Calculated properties

the reaction ZrCpCl3* + Al(CH3)2* → ZrCpCl2* + Al(CH3)2Cl* on Al-terminated D023-ZrAl3(110) by RPBE//rev-vdW-DF2 (remark: this method puts whole depositions too far uphill) => reaction energy for separately adsorbed reactants and products -0.59 eV
Ru(0001) with 1.0 I per nm² on its terrace, etch step *Ru + *I → RuI(g) (the Ru is an adatom, and takes I from the terrace), 1.01 nm² cell by RPBE//r²SCAN+rVV10 (remark: not checked against measurements; its electronic state is in doubt; the open-shell product is less sure) => reaction energy including product desorption 4.72 eV, energy change on desorption of the gaseous product 4.41 eV
reaction Ru(cyclo[CCHCHCHCH])(Cp)* → Ru(Cp)* + cyclo[CCHCHCHCH]* on Al/Ru-terminated RuAl(110) by optB88-vdW//rev-vdW-DF2 (remark: this method puts whole depositions too far uphill; an adsorbate's ring lies on the surface, and has nearly left its metal) => reaction energy for separately adsorbed reactants and products 0.09 eV
SiC(CH$_3$)(NCH$_3$)$_2$* → Me-amd* + Si* on the Co(0001) surface, Me-amd: N,N'-dimethylacetamidinate by rev-vdW-DF2 (remark: not checked against measurements) => reaction energy for separately adsorbed reactants and products -0.90 eV
HfF4(100), ligand transfer F* + AlCl(CH3)2 → CH3* + AlFCl(CH3), which hands CH3 to a top Hf atom (originally bonded to 6 F; already with 2 CH3 in place of as many F), 1.52 nm² cell by rev-vdW-DF2//r²SCAN+rVV10 (remark: not checked against measurements; other bonds change too; the product has a lower form) => overall reaction energy, separated reactants to separated products 1.64 eV, energy change on desorption of the gaseous product 1.95 eV
amorphous Al$_3$O$_3$N network, reaction Al-O + H2 → Al-H + H-O of one molecule with one Al-O bond, one representative 1.76 Å bond, attacked Al coordinated by 2 O and 2 N, leaving O by 3 Al at 93° and 137° to that bond by r²SCAN+rVV10 (remark: this method missed its lab check on reaction energies; a learned potential made the glass; other bonds change too; the search is unsure in glasses with a metal; the attacked bond doesn't fully break) => E(product) − E(empty glass) − E(free molecule) 2.12 eV
reaction H$_2$* → 2 H* on Al-terminated Al$_3$Ti(110) precovered with 17.1 Al per nm², simulation cell of 1.4 nm² in the surface plane by rev-vdW-DF2 (remark: not checked against measurements) => reaction energy for separately adsorbed reactants and products 0.15 eV
the reaction SiCl3N(CH3)2* → N(CH3)2* + SiCl3* on Mo/Si-terminated tetragonal MoSi2(110) by r²SCAN+rVV10//rev-vdW-DF2 (remark: not checked against measurements) => reaction energy for separately adsorbed reactants and products -0.04 eV
amorphous LaAlO3, reaction Al-O + NH3 → Al-NH2 + H-O of one molecule with one Al-O bond, lowest found in a search over such bonds by PBE0-D3(BJ) on r²SCAN+rVV10 geometries (remark: the same calculation in r2SCAN+rVV10 missed its lab check on reaction energies; a learned potential made the glass; the search is unsure in glasses with a metal) => E(product) − E(empty glass) − E(free molecule) -0.27 eV
the reaction IrCp(CO)* → Ir(Cp)* + CO* on Ir(100) by optB88-vdW//rev-vdW-DF2 (remark: this method puts whole depositions too far uphill; an adsorbate's ring lies on the surface, and has nearly left its metal) => reaction energy for separately adsorbed reactants and products -0.41 eV
decomposition of surface-bound SiH$_2$I$_2$ to surface-bound SiH$_2$I and I on Si-terminated NbSi$_2$(10$\bar{1}$2) bearing an I precoverage of 5.2 per nm², simulation cell of 1.53 nm² in the surface plane by rev-vdW-DF2 (remark: not checked against measurements; the surface itself rearranges; an adsorbed state may be short-lived) => reaction energy for separately adsorbed reactants and products -0.78 eV
reaction Al(iPr-amd)I2* → AlI2* + iPr-amd* on Al/Cu-terminated θ-CuAl2(101), iPr-amd: N,N'-diisopropylacetamidinate by optB88-vdW//rev-vdW-DF2 (remark: this method puts whole depositions too far uphill) => reaction energy for separately adsorbed reactants and products 0.22 eV
reaction Ti(N(CH3)2)3(Cp)* → Ti(N(CH3)2)2(Cp)* + N(CH3)2* on Si-terminated TiSi(210) (axes b < c < a) by optB88-vdW//rev-vdW-DF2 (remark: this method puts whole depositions too far uphill) => reaction energy for separately adsorbed reactants and products -1.32 eV
bare Al(111), reaction W(CO)5* → W(CO)4* + CO* (further dissociation; following W(CO)6 → W(CO)5* + CO*; the grafted W is bonded to three Al of the surface), 1.10 nm² cell by r²SCAN+rVV10 (remark: not checked against measurements) => E$_{rxn}$ 0.52 eV, ΔE to the best-site product found 0.38 eV
otherwise H-covered Ge(001) with a (2×1) reconstruction, reaction CH2CH(CH3)2* → H* + CH2C(CH3)2(g) (β-hydride elimination; the group's β H atom goes to the Ge atom that bore the alkyl) at the two atoms of one dimer (Ge-CH2CH(CH3)2 and Ge-H), 2.56 nm² slab cell by r²SCAN+rVV10 (remark: not checked against measurements) => ΔE$_{rxn}$ (separated products) 1.40 eV, ΔE$_{rxn}$ (adsorbed products, before desorption) 1.15 eV, ΔE$_{des}$ of the gaseous product 0.25 eV
reaction Ti(CH3)Cp2* → TiCp2* + CH3* on Si/Ti-terminated C54-TiSi2(131) (axes a < b < c) by optB88-vdW//rev-vdW-DF2 (remark: this method puts whole depositions too far uphill; an adsorbate's ring lies on the surface, and has nearly left its metal) => reaction energy for separately adsorbed reactants and products -0.64 eV
loss of one H atom from adsorbed CHNH$_2$ to the surface, forming CHNH* and H*, on Al-terminated NiAl(100) by RPBE//rev-vdW-DF2 (remark: not checked against measurements) => reaction energy for separately adsorbed reactants and products -0.83 eV
(101)-oriented alpha-cristobalite SiO$_2$ with a silanol number of 4.9 OH/nm2 (all single silanols), reaction Ga-O-H* + Zr(NMe2)4 → Ga-O-Zr(NMe2)3* + HNMe2 (next cycle's ligand exchange; following O-H* + GaMe3 → O-GaMe2* + CH4 and then O-GaMe2* + H2O → O-GaMe(OH)* + CH4 and then O-GaMe(OH)* + H2O → O-Ga(OH)2* + CH4; the grafted Ga is bonded to one O and one OH of the surface), periodic cell with a 1.63 nm² cross section by r²SCAN+rVV10 (remark: not checked against measurements; other bonds change too; the starting surface has a lower form) => overall reaction energy ΔE (isolated reactants → isolated products) -1.36 eV, ΔE (separated reactants → adsorbed products, before desorption) -3.17 eV, energy required to desorb the gaseous product 1.81 eV
θ-TaN(0001), with a full layer of NH in the places of the next N, reaction N-TaCl4* + H → N-TaCl3* + HCl (ligand's removal by a hydrogen atom; following N-H* + TaCl5 → N-TaCl4* + HCl; the grafted Ta is bonded to one N of the surface), 0.89 nm² cell by rev-vdW-DF2//r²SCAN+rVV10 (remark: not checked against measurements; its electronic state is in doubt; other bonds change too) => reaction energy ΔE, separated reactants → separated products -2.59 eV
H$_2$* → 2 H* on MeCp-precovered Rh(111) (2.5 MeCp nm⁻²), simulation cell of 1.57 nm² in the surface plane by rev-vdW-DF2 (remark: not checked against measurements; an adsorbed state may be short-lived; only a state on top of the layer, and a chemisorbed one may have been missed; it may split as it lands) => reaction energy for separately adsorbed reactants and products -0.76 eV
decomposition of surface-bound MoO$_2$I to surface-bound MoOI and O on Mo(110) already carrying 6.2 O adatoms per nm², simulation cell of 1.12 nm² in the surface plane by r²SCAN+rVV10//rev-vdW-DF2 (remark: this method puts whole depositions too far uphill; the layer rearranges into a higher form than its reference, and a lower one may exist) => reaction energy for separately adsorbed reactants and products -0.65 eV
borophosphosilicate glass with three B and two P to 14 Si (modelled as Si28B6P4O75), reaction P-O + H2S → P-SH + H-O of one molecule with one P-O bond, mean over 3 typical bonds by rev-vdW-DF2 on r²SCAN+rVV10 geometries (remark: the same calculation in r2SCAN+rVV10 missed its lab check on reaction energies; the glass is a bond-switching model) => E(product) − E(empty glass) − E(free molecule) 0.59 eV
clean AlN(000$\bar{1}$) 2x2, Al adatom model, reaction CBr4(g) → CBr3* + Br* (dissociative adsorption; CBr3 goes to the Al adatom and Br to the N rest atom) at an adatom and the nearest rest atom (bare Al and bare N), 1.00 nm² slab cell by ωB97M-V//r²SCAN+rVV10 (remark: not checked against measurements) => reaction energy ΔE, separated reactants → product -2.76 eV
amorphous GeSe network, reaction Ge-Ge + CH3OH → Ge-OCH3 + H-Ge of one molecule with one Ge-Ge bond, one 2.52 Å Ge–Ge bond selected for low transition-state and low product energies, attacked Ge with 3 Se and 1 Ge neighbours, leaving Ge with 2 Se and 2 Ge neighbours at 96°, 102° and 140° to the bond by r²SCAN+rVV10 (remark: this method missed its lab check on reaction energies; a learned potential made the glass) => E(product) − E(empty glass) − E(free molecule) 0.59 eV
hydroxylated monoclinic HfO2(-111), with 2.3 terminal OH and 2.3 bridging OH per nm², reaction O-H* + NbF5 → O-NbF4* + HF (first ligand exchange), 1.31 nm² cell by RPBE//r²SCAN+rVV10 (remark: not checked against measurements) => overall reaction energy ΔE (isolated reactants → isolated products) -0.76 eV, ΔE (separated reactants → adsorbed products, before desorption) -0.58 eV, energy required to desorb the gaseous product -0.17 eV
amorphous Ta$_2$O$_5$ network, reaction Ta-O + HCl → Ta-Cl + H-O of one molecule with one Ta-O bond, single typical site: bond length 1.93 Å, Ta under attack with 5 O neighbors, departing O with 2 Ta neighbors and a bond angle of 135° by r²SCAN+rVV10 (remark: this method missed its lab check on reaction energies; a learned potential made the glass; other bonds change too; the search is unsure in glasses with a metal; the molecule falls apart with no barrier; the attacked bond doesn't fully break) => E(product) − E(empty glass) − E(free molecule) 1.22 eV
hydroxyl-terminated β-Ga$_2$O$_3$(010), 5.8 terminal OH and 5.8 bridging OH per nm², reaction O-H* + O-Ga(OH)2* → (O)2Ga(OH)* + H2O (condensation; following O-H* + GaMe3 → O-GaMe2* + CH4 and then O-GaMe2* + H2O → O-GaMe(OH)* + CH4 and then O-GaMe(OH)* + H2O → O-Ga(OH)2* + CH4; the grafted Ga is bonded to one O and one OH of the surface), 1.37 nm² slab cell by ωB97M-V//r²SCAN+rVV10 (remark: not checked against measurements) => reaction energy to the separated products at the best site found 1.19 eV
Mo(N(CH$_3$)$_2$)3(NH$_3$)(ads) → Mo(N(CH$_3$)$_2$)3(NH$_2$)(ads) + H(ads) on the Mo/N-terminated β-Mo$_2$N(001) surface by r²SCAN+rVV10//rev-vdW-DF2 (remark: this method puts whole depositions too far uphill) => reaction energy for separately adsorbed reactants and products -0.90 eV
reaction HfCpCl3* → HfCpCl2* + Cl* on Hf/N-terminated HfN(100) by RPBE//rev-vdW-DF2 (remark: this method puts whole depositions too far uphill) => reaction energy for separately adsorbed reactants and products -0.37 eV
hydroxylated (0001) surface of α-Al$_2$O$_3$ with a bridging OH density of 15.3 nm⁻², reaction O-AlEt2* + O3 → O-AlEt(OOOEt)* (oxidant's insertion; following O-H* + AlEt3 → O-AlEt2* + C2H6; the grafted Al is bonded to one O and one OH of the surface), 1.37 nm² slab cell by HSE06-D3(BJ)//r²SCAN+rVV10 (remark: not checked against measurements) => reaction energy ΔE, separated reactants → product -3.95 eV
SiH$_4$* → SiH$_3$* + H* over Si-terminated CoSi$_2$(111) in the presence of 1.8 PF$_3$ per nm², simulation cell of 1.12 nm² in the surface plane by r²SCAN+rVV10//rev-vdW-DF2 (remark: not checked against measurements) => reaction energy for separately adsorbed reactants and products -1.23 eV
H$_2$* → 2 H* on the (100) facet of CoSi, Co/Si-terminated and precovered with 8.5 Cl per nm², simulation cell of 1.17 nm² in the surface plane by optB88-vdW//rev-vdW-DF2 (remark: not checked against measurements; the surface itself rearranges) => reaction energy for separately adsorbed reactants and products 0.13 eV